DFT results

Compound & Space group & Method & Formation energy [eV per atom] \\
\hline
orthorhombic Ce$_{3}$Ni$_{4}$Si$_{4}$ & Immm, no. 71 & DFT (r2SCAN) & -0.78 \\
rhombohedral Cs$_{3}$K$_{3}$CaI$_{8}$ & R-3m, no. 166 & r²SCAN+rVV10 & -1.74 \\
Cs2UCl2F4 & C2/m & r²SCAN+U & -3.18 \\
orthorhombic Nb$_{3}$VMo$_{8}$ & Immm, no. 71 & DFT (r2SCAN) & -0.11 \\
tetragonal La$_{4}$Ni$_{3}$Sb$_{8}$ & I-42m, no. 121 & r²SCAN+rVV10 & -0.91 \\
La8RuIrPd2 & P2/m & DFT (r2SCAN) & -0.49 \\
orthorhombic HoCoGa & Pnma, no. 62 & DFT (r2SCAN) & -0.48 \\
triclinic Ag$_{8}$AlSn$_{2}$ & P-1, no. 2 & DFT (r2SCAN) & 0.04 \\
ZnMnAs2O7 & P21/c & r²SCAN+U & -1.66 \\
BaTeF6 & P21/c & DFT (r2SCAN) & -3.02 \\
tetragonal YScAl$_{2}$ & P4/mmm, no. 123 & DFT (r2SCAN) & -0.41 \\
hexagonal Mg$_{14}$FeSb & P-6m2, no. 187 & DFT (r2SCAN) & 0.04 \\
monoclinic Tl$_{2}$PaSb$_{2}$S$_{6}$ & C2/m, no. 12 & r²SCAN+rVV10 & -0.77 \\
monoclinic K$_{3}$Er(SO$_{4}$)$_{3}$ & Pc, no. 7 & DFT (r2SCAN) & -2.20 \\
Li3PuO4 & I4/mmm & r²SCAN+U & -2.60 \\
orthorhombic V$_{2}$Fe$_{3}$Ni$_{3}$ & Pmmm, no. 47 & DFT (r2SCAN) & -0.12 \\
SrPt4Si4 & I422 & DFT (r2SCAN) & -0.87 \\
monoclinic Bi$_{2}$InO$_{4}$F & C2/m, no. 12 & DFT (r2SCAN) & -1.66 \\
monoclinic LiSiS$_{2}$ & P2/m, no. 10 & DFT (r2SCAN) & -1.02 \\
hexagonal ScZrCd$_{6}$ & P-6m2, no. 187 & DFT (r2SCAN) & -0.19 \\
Ra2BiCmO6 & C2/m & DFT (r2SCAN) & -2.52 \\
Pu$_{2}$NaBr$_{6}$ & No. 146 & r²SCAN+rVV10 & -1.86 \\
tetragonal La$_{2}$Pt$_{3}$AuZn$_{4}$ & P-4m2, no. 115 & DFT (r2SCAN) & -0.80 \\
tetragonal VW$_{4}$Cr$_{5}$ & P4/mmm, no. 123 & DFT (r2SCAN) & 0.11 \\
monoclinic Ca$_{4}$Mg$_{4}$O(PO$_{4}$)$_{4}$F$_{3}$ & C2, no. 5 & DFT (r2SCAN) & -3.10 \\
MgZr2Ti & P4/mmm & DFT (r2SCAN) & 0.01 \\
monoclinic PbHfGeO$_{5}$ & C2/c, no. 15 & DFT (r2SCAN) & -2.44 \\
tetragonal Cu$_{5}$SeS$_{2}$ & I4/mmm, no. 139 & r²SCAN+rVV10 & -0.08 \\
tetragonal EuGdCuO$_{4}$ & I4mm, no. 107 & DFT (r2SCAN) & -2.68 \\
orthorhombic K$_{2}$AuBi & Cmcm, no. 63 & r²SCAN+rVV10 & -0.49 \\
tetragonal ScTi$_{2}$Fe$_{3}$ & P4/mmm, no. 123 & DFT (r2SCAN) & -0.09 \\
Sc5In4 & P63/mcm & DFT (r2SCAN) & -0.50 \\